Simulation summary

1. Ta3Mo2Rh (space group Cmmm): r²SCAN+SOC computed band gap 0.0 eV